Simulation summary

Task: estimate the rev-vdW-DF2 result for Ir substituting for Si in 1T-SiTe2 in P-3m1 (1 in 9) (remark: doubtful: two programs disagree under rev-vdW-DF2).
Answer: substitution energy E_sub -1.36 eV

Q: What does PBEsol give for a Na dopant on a Mg site in MgPt3O6 in Cmmm, no. 65 (substitution level 1/6)?
A: The substitution energy E_sub is 2.41 eV.

Task: estimate the AM05 result for a Ca dopant on a Ba site in Ba2SrAu in P4/mmm, no. 123 (substitution level 1/16) (remark: doubtful: it includes the strain energy of another functional's geometry).
Answer: substitution energy E_sub 0.05 eV

Task: estimate the LDA result for a P dopant on a Te site (next to 3 Sc) in Sc2GeSb2Te7 in P-3m1, no. 164 (substitution level 1/21) (remark: doubtful: it includes the strain energy of another functional's geometry).
Answer: substitution energy E_sub 1.13 eV

Q: What does r²SCAN give for a Li dopant on an Au site in Pd2NiAu in P4/mmm, no. 123 (substitution level 1/8) (remark: doubtful: it includes the strain energy of another functional's geometry)?
A: The substitution energy E_sub is -0.95 eV.

Q: What does HSE06 give for a Co dopant on a Fe site (site 3 of 5) in Fe10O11 in P-1, no. 2 (substitution level 1/20) (remark: not the ground state; doubtful: it includes the strain energy of another functional's geometry)?
A: The substitution energy E_sub is 0.07 eV.

Q: What does r²SCAN give for a Bi dopant on a S site (next to 1 Sb) in a sheet of SbS2 (substitution level 1/20)?
A: The substitution energy E_sub is 1.65 eV.

Q: What does r2SCAN+SOC give for a Ti dopant on a Ta site (site 2 of 2) in ordered Ta0.8Nb0.2Ir in P4/mmm, no. 123 (substitution level 1/16) (remark: doubtful: it includes the strain energy of another functional's geometry)?
A: The substitution energy E_sub is -0.41 eV.

Q: What does HSE06 give for a Zn dopant on a Co site (9-fold site) in HfCoAl in P31m, no. 157 (substitution level 1/9) (remark: doubtful: it includes the strain energy of another functional's geometry)?
A: The substitution energy E_sub is -0.15 eV.

Task: estimate the r²SCAN result for an Au dopant on a Ni site (site 1 of 2) in Zr2Ni2P3 in P-1, no. 2 (substitution level 1/8).
Answer: substitution energy E_sub 1.85 eV

Q: What does r2SCAN+rVV10 give for Ga substituting for Ge (site 3 of 3) in K2Cu3Ge5O14 in P-1 (1 in 5)?
A: The substitution energy E_sub is 0.37 eV.

Q: What does HSE06 give for a Be dopant on a Ga site in GaN (substitution level 1/18) (remark: doubtful: it includes the strain energy of another functional's geometry)?
A: The substitution energy E_sub is 1.80 eV.

Task: estimate the SevenNet-l3i5 (machine-learned potential) result for a Ti dopant on a Mn site in ScMnPd6 in P4/mmm, no. 123 (substitution level 1/4).
Answer: substitution energy E_sub -1.68 eV

Q: What does r²SCAN give for a P dopant on an O site (next to 1 Nb and 2 Sc) in wolframite-type ScNbO4 (substitution level 1/16)?
A: The substitution energy E_sub is 7.83 eV.

Task: estimate the rVV10 result for a Br dopant on a Te site (site 3 of 3) in TiPt2Se3Te3 in P3m1, no. 156 (substitution level 1/12).
Answer: substitution energy E_sub -0.04 eV

Q: What does PBEsol give for an In dopant on a Cr site in CrIr3 in Pm-3m, no. 221 (substitution level 1/8)?
A: The substitution energy E_sub is 1.13 eV.

Task: estimate the PBEsol result for Zn substituting for Cu in Ca2AuCu in P4/mmm (1 in 8).
Answer: substitution energy E_sub -0.39 eV

Task: estimate the MS1 result for a Sb dopant on a W site (site 3 of 3) in ordered W0.75Mo0.25S0.5Te1.5 in Pmm2, no. 25 (substitution level 1/6) (remark: doubtful: it includes the strain energy of another functional's geometry).
Answer: substitution energy E_sub 2.54 eV

Q: What does TM give for a Mo dopant on a Hf site (3-fold site) in Hf5Co2Sb in Fmmm, no. 69 (substitution level 1/20) (remark: doubtful: it includes the strain energy of another functional's geometry)?
A: The substitution energy E_sub is 1.09 eV.

Task: estimate the PBEsol result for a Sc dopant on an Y site in LaY2Pd9 in P4/mmm, no. 123 (substitution level 1/4).
Answer: substitution energy E_sub 0.11 eV

Q: What does r2SCAN+SOC give for a Ge dopant on a P site in ordered In0.25Ga0.75P0.5As0.5 in P-4m2, no. 115 (substitution level 1/8)?
A: The substitution energy E_sub is 1.51 eV.

Q: What does PBEsol give for a Sb dopant on a Pb site in La5Pb3S in P63/mcm, no. 193 (substitution level 1/12)?
A: The substitution energy E_sub is -1.13 eV.

Task: estimate the PBEsol result for a Pb dopant on a Ti site in L12 TiPt3 in Pm-3m, no. 221 (substitution level 1/8).
Answer: substitution energy E_sub 3.12 eV

Task: estimate the PBEsol result for a Ni dopant on a Pt site in V7Pt in Im-3m, no. 229 (substitution level 1/4).
Answer: substitution energy E_sub 1.37 eV

Q: What does vdW-DF2 give for a Mn dopant on a Cu site in HfCuAl5 in P4/mmm, no. 123 (substitution level 1/4) (remark: doubtful: it includes the strain energy of another functional's geometry)?
A: The substitution energy E_sub is -1.52 eV.

Q: What does PBEsol give for a Sr dopant on a U site in UIr2Si2 in I4/mmm, no. 139 (substitution level 1/6)?
A: The substitution energy E_sub is -0.12 eV.

Task: estimate the r²SCAN result for a Te dopant on a Br site in a sheet of Sr2SeBr2 (substitution level 1/14).
Answer: substitution energy E_sub 3.21 eV

Task: estimate the r²SCAN result for a Eu dopant on a Sr site in Sr2Mg5In3 in C222, no. 21 (substitution level 1/6).
Answer: substitution energy E_sub -0.02 eV

Task: estimate the PBEsol result for a Sc dopant on a Ti site (next to 4 Cu and 4 Ru) in Ti4Ru3Cu in Pmmm, no. 47 (substitution level 1/16).
Answer: substitution energy E_sub 0.17 eV

Task: estimate the LDA result for a Ga dopant on a Ge site in Ti5Ge3 in P-31m, no. 162 (substitution level 1/18) (remark: doubtful: it includes the strain energy of another functional's geometry).
Answer: substitution energy E_sub 0.64 eV

Task: estimate the SevenNet-l3i5 (machine-learned potential) result for a Cu dopant on a Ni site in half-Heusler ZrNiBi (substitution level 1/8).
Answer: substitution energy E_sub 1.03 eV

Q: What does r²SCAN give for a Ca dopant on a Mg site in MgIn7 in Fm-3m, no. 225 (substitution level 1/4)?
A: The substitution energy E_sub is -1.29 eV.